Simulation summary

[r2SCAN meta-GGA] Nb₄GeC₃ (P6₃/mmc) (remark: metallic, and in good metals electrons carry most of the heat): bulk modulus divided by modulus of rigidity = 1.80, longitudinal elastic wave velocity (vl) = 7.30 km s⁻¹, transverse sound velocity = 4.12 km s⁻¹, mean sound speed = 4.58 km s⁻¹, θ_Debye = 583 K, minimum lattice contribution to the thermal conductivity = 1.6 W/m·K
[r2SCAN+rVV10] Sc₃In₃TiSe₈ (R3̄m) (remark: metallic, and in good metals electrons carry most of the heat): bulk modulus divided by modulus of rigidity = 1.41, longitudinal elastic wave velocity (vl) = 3.91 km s⁻¹, transverse sound velocity = 2.36 km s⁻¹, mean sound speed = 2.61 km s⁻¹, θ_Debye = 265 K, minimum lattice contribution to the thermal conductivity = 0.56 W/m·K
[r2SCAN+U] CaMn₂Si₄O₁₂ (P1): bulk modulus divided by modulus of rigidity = 2.13, longitudinal elastic wave velocity (vl) = 7.17 km s⁻¹, transverse sound velocity = 3.85 km s⁻¹, mean sound speed = 4.30 km s⁻¹, θ_Debye = 570 K, minimum lattice contribution to the thermal conductivity = 1.6 W/m·K
[r2SCAN+U+rVV10] C₂H₁₄CuF₈N₂O₄V₂ (P1̄): bulk modulus divided by modulus of rigidity = 2.54, longitudinal elastic wave velocity (vl) = 4.87 km s⁻¹, transverse sound velocity = 2.48 km s⁻¹, mean sound speed = 2.78 km s⁻¹, θ_Debye = 402 K, minimum lattice contribution to the thermal conductivity = 1.3 W/m·K
[r2SCAN meta-GGA] VRh₄Zn₃ (R3̄m) (remark: metallic, and in good metals electrons carry most of the heat): bulk modulus divided by modulus of rigidity = 2.56, longitudinal elastic wave velocity (vl) = 5.60 km s⁻¹, transverse sound velocity = 2.84 km s⁻¹, mean sound speed = 3.18 km s⁻¹, θ_Debye = 400 K, minimum lattice contribution to the thermal conductivity = 1.1 W/m·K
[r2SCAN meta-GGA] Ca₂Ni₂In (C2/c) (remark: metallic, and in good metals electrons carry most of the heat): bulk modulus divided by modulus of rigidity = 2.19, longitudinal elastic wave velocity (vl) = 4.44 km s⁻¹, transverse sound velocity = 2.36 km s⁻¹, mean sound speed = 2.64 km s⁻¹, θ_Debye = 286 K, minimum lattice contribution to the thermal conductivity = 0.67 W/m·K
[r2SCAN meta-GGA] GdMoO₄Br (P1̄): bulk modulus divided by modulus of rigidity = 2.60, longitudinal elastic wave velocity (vl) = 3.98 km s⁻¹, transverse sound velocity = 2.01 km s⁻¹, mean sound speed = 2.25 km s⁻¹, θ_Debye = 255 K, minimum lattice contribution to the thermal conductivity = 0.64 W/m·K
[r2SCAN+rVV10] Ca₃Pd₄Bi₈ (Pbam) (remark: metallic, and in good metals electrons carry most of the heat): bulk modulus divided by modulus of rigidity = 2.53, longitudinal elastic wave velocity (vl) = 3.05 km s⁻¹, transverse sound velocity = 1.55 km s⁻¹, mean sound speed = 1.74 km s⁻¹, θ_Debye = 175 K, minimum lattice contribution to the thermal conductivity = 0.39 W/m·K
[r2SCAN meta-GGA] IrTeSe₂ (P1): bulk modulus divided by modulus of rigidity = 1.99, longitudinal elastic wave velocity (vl) = 3.34 km s⁻¹, transverse sound velocity = 1.83 km s⁻¹, mean sound speed = 2.04 km s⁻¹, θ_Debye = 209 K, minimum lattice contribution to the thermal conductivity = 0.46 W/m·K
[r2SCAN meta-GGA] La3Ni6Zn5 (Immm) (remark: metallic, and in good metals electrons carry most of the heat): bulk modulus divided by modulus of rigidity = 3.62, longitudinal elastic wave velocity (vl) = 4.03 km s⁻¹, transverse sound velocity = 1.81 km s⁻¹, mean sound speed = 2.05 km s⁻¹, θ_Debye = 238 K, minimum lattice contribution to the thermal conductivity = 0.65 W/m·K
[r2SCAN meta-GGA] La₃Mn₄Sn₄ (Immm) (remark: metallic, and in good metals electrons carry most of the heat): bulk modulus divided by modulus of rigidity = 1.47, longitudinal elastic wave velocity (vl) = 4.31 km s⁻¹, transverse sound velocity = 2.57 km s⁻¹, mean sound speed = 2.84 km s⁻¹, θ_Debye = 290 K, minimum lattice contribution to the thermal conductivity = 0.62 W/m·K
[r2SCAN+rVV10] Zn₄(C₂O₄)(PO₄)₂·2H₂O (P2₁/c): bulk modulus divided by modulus of rigidity = 2.19, longitudinal elastic wave velocity (vl) = 5.27 km s⁻¹, transverse sound velocity = 2.81 km s⁻¹, mean sound speed = 3.14 km s⁻¹, θ_Debye = 435 K, minimum lattice contribution to the thermal conductivity = 1.3 W/m·K
[r2SCAN meta-GGA] LaAgAl₂ (R3̄m) (remark: metallic, and in good metals electrons carry most of the heat): bulk modulus divided by modulus of rigidity = 2.16, longitudinal elastic wave velocity (vl) = 4.62 km s⁻¹, transverse sound velocity = 2.47 km s⁻¹, mean sound speed = 2.76 km s⁻¹, θ_Debye = 297 K, minimum lattice contribution to the thermal conductivity = 0.69 W/m·K
[r2SCAN meta-GGA] CrVO4-type indium orthophosphate: bulk modulus divided by modulus of rigidity = 1.74, longitudinal elastic wave velocity (vl) = 6.10 km s⁻¹, transverse sound velocity = 3.48 km s⁻¹, mean sound speed = 3.87 km s⁻¹, θ_Debye = 501 K, minimum lattice contribution to the thermal conductivity = 1.4 W/m·K
[r2SCAN meta-GGA] SrCu2Zn3 (Cmcm) (remark: metallic, and in good metals electrons carry most of the heat): bulk modulus divided by modulus of rigidity = 2.39, longitudinal elastic wave velocity (vl) = 4.15 km s⁻¹, transverse sound velocity = 2.15 km s⁻¹, mean sound speed = 2.41 km s⁻¹, θ_Debye = 275 K, minimum lattice contribution to the thermal conductivity = 0.69 W/m·K
[r2SCAN+rVV10] Sr₄GaP₄ (P4₂/nmc) (remark: metallic, and in good metals electrons carry most of the heat): bulk modulus divided by modulus of rigidity = 1.93, longitudinal elastic wave velocity (vl) = 4.85 km s⁻¹, transverse sound velocity = 2.69 km s⁻¹, mean sound speed = 2.99 km s⁻¹, θ_Debye = 297 K, minimum lattice contribution to the thermal conductivity = 0.63 W/m·K
[r2SCAN meta-GGA] NbNi5Cu2 (I4/mmm) (remark: metallic, and in good metals electrons carry most of the heat): bulk modulus divided by modulus of rigidity = 2.44, longitudinal elastic wave velocity (vl) = 5.88 km s⁻¹, transverse sound velocity = 3.03 km s⁻¹, mean sound speed = 3.39 km s⁻¹, θ_Debye = 448 K, minimum lattice contribution to the thermal conductivity = 1.3 W/m·K
[r2SCAN meta-GGA] Ti2TaFe3 (P4/mmm) (remark: metallic, and in good metals electrons carry most of the heat): bulk modulus divided by modulus of rigidity = 1.89, longitudinal elastic wave velocity (vl) = 5.54 km s⁻¹, transverse sound velocity = 3.08 km s⁻¹, mean sound speed = 3.43 km s⁻¹, θ_Debye = 429 K, minimum lattice contribution to the thermal conductivity = 1.1 W/m·K
[r2SCAN meta-GGA] Ba₂Cu₃MgF₁₄ (P1̄): bulk modulus divided by modulus of rigidity = 2.57, longitudinal elastic wave velocity (vl) = 4.59 km s⁻¹, transverse sound velocity = 2.32 km s⁻¹, mean sound speed = 2.60 km s⁻¹, θ_Debye = 333 K, minimum lattice contribution to the thermal conductivity = 0.95 W/m·K
[r2SCAN meta-GGA] La₂Rh₄CuGa₃ (P4̄m2) (remark: metallic, and in good metals electrons carry most of the heat): bulk modulus divided by modulus of rigidity = 4.80, longitudinal elastic wave velocity (vl) = 4.32 km s⁻¹, transverse sound velocity = 1.75 km s⁻¹, mean sound speed = 1.98 km s⁻¹, θ_Debye = 222 K, minimum lattice contribution to the thermal conductivity = 0.62 W/m·K
[r2SCAN meta-GGA] ScNbAs (P4/nmm) (remark: metallic, and in good metals electrons carry most of the heat): bulk modulus divided by modulus of rigidity = 2.56, longitudinal elastic wave velocity (vl) = 5.60 km s⁻¹, transverse sound velocity = 2.84 km s⁻¹, mean sound speed = 3.18 km s⁻¹, θ_Debye = 359 K, minimum lattice contribution to the thermal conductivity = 0.90 W/m·K
[r2SCAN meta-GGA] SrTaON2 (C2/m): bulk modulus divided by modulus of rigidity = 2.53, longitudinal elastic wave velocity (vl) = 5.39 km s⁻¹, transverse sound velocity = 2.74 km s⁻¹, mean sound speed = 3.07 km s⁻¹, θ_Debye = 363 K, minimum lattice contribution to the thermal conductivity = 0.96 W/m·K
[r2SCAN meta-GGA] Zr₃Cu₄P₂ (P6̄2m) (remark: metallic, and in good metals electrons carry most of the heat): bulk modulus divided by modulus of rigidity = 1.92, longitudinal elastic wave velocity (vl) = 6.08 km s⁻¹, transverse sound velocity = 3.37 km s⁻¹, mean sound speed = 3.75 km s⁻¹, θ_Debye = 454 K, minimum lattice contribution to the thermal conductivity = 1.2 W/m·K
[r2SCAN meta-GGA] ordered Ba₀.₅Sr₀.₅RuGe (P4mm) (remark: metallic, and in good metals electrons carry most of the heat): bulk modulus divided by modulus of rigidity = 1.26, longitudinal elastic wave velocity (vl) = 3.18 km s⁻¹, transverse sound velocity = 1.98 km s⁻¹, mean sound speed = 2.18 km s⁻¹, θ_Debye = 222 K, minimum lattice contribution to the thermal conductivity = 0.46 W/m·K
[r2SCAN meta-GGA] Ca2AuAl3 (P63/mmc) (remark: metallic, and in good metals electrons carry most of the heat): bulk modulus divided by modulus of rigidity = 1.40, longitudinal elastic wave velocity (vl) = 5.37 km s⁻¹, transverse sound velocity = 3.25 km s⁻¹, mean sound speed = 3.60 km s⁻¹, θ_Debye = 391 K, minimum lattice contribution to the thermal conductivity = 0.88 W/m·K
[r2SCAN meta-GGA] ZnBeSe₂ (R3m): bulk modulus divided by modulus of rigidity = 1.81, longitudinal elastic wave velocity (vl) = 5.05 km s⁻¹, transverse sound velocity = 2.85 km s⁻¹, mean sound speed = 3.17 km s⁻¹, θ_Debye = 347 K, minimum lattice contribution to the thermal conductivity = 0.81 W/m·K
[r2SCAN meta-GGA] MnRh₄Al₅ (P4/mmm) (remark: metallic, and in good metals electrons carry most of the heat): bulk modulus divided by modulus of rigidity = 1.69, longitudinal elastic wave velocity (vl) = 6.48 km s⁻¹, transverse sound velocity = 3.73 km s⁻¹, mean sound speed = 4.14 km s⁻¹, θ_Debye = 520 K, minimum lattice contribution to the thermal conductivity = 1.4 W/m·K
[r2SCAN+rVV10] Ba₈Bi₅Se (I4̄) (remark: metallic, and in good metals electrons carry most of the heat): bulk modulus divided by modulus of rigidity = 1.88, longitudinal elastic wave velocity (vl) = 2.75 km s⁻¹, transverse sound velocity = 1.54 km s⁻¹, mean sound speed = 1.71 km s⁻¹, θ_Debye = 147 K, minimum lattice contribution to the thermal conductivity = 0.27 W/m·K
[r2SCAN meta-GGA] ordered Mg₀.₅Cd₀.₅SiAs₂ (I4̄): bulk modulus divided by modulus of rigidity = 2.00, longitudinal elastic wave velocity (vl) = 5.08 km s⁻¹, transverse sound velocity = 2.78 km s⁻¹, mean sound speed = 3.10 km s⁻¹, θ_Debye = 322 K, minimum lattice contribution to the thermal conductivity = 0.72 W/m·K
[r2SCAN meta-GGA] V2NiRh (P4/mmm) (remark: metallic, and in good metals electrons carry most of the heat): bulk modulus divided by modulus of rigidity = 2.58, longitudinal elastic wave velocity (vl) = 6.44 km s⁻¹, transverse sound velocity = 3.26 km s⁻¹, mean sound speed = 3.65 km s⁻¹, θ_Debye = 469 K, minimum lattice contribution to the thermal conductivity = 1.3 W/m·K
[r2SCAN meta-GGA] Ti₆Bi₂N (P3̄m1) (remark: metallic, and in good metals electrons carry most of the heat): bulk modulus divided by modulus of rigidity = 2.94, longitudinal elastic wave velocity (vl) = 4.57 km s⁻¹, transverse sound velocity = 2.21 km s⁻¹, mean sound speed = 2.49 km s⁻¹, θ_Debye = 289 K, minimum lattice contribution to the thermal conductivity = 0.76 W/m·K
[r2SCAN meta-GGA] Ta₄W₃Ru (Pmmm) (remark: metallic, and in good metals electrons carry most of the heat): bulk modulus divided by modulus of rigidity = 2.30, longitudinal elastic wave velocity (vl) = 4.91 km s⁻¹, transverse sound velocity = 2.58 km s⁻¹, mean sound speed = 2.88 km s⁻¹, θ_Debye = 337 K, minimum lattice contribution to the thermal conductivity = 0.86 W/m·K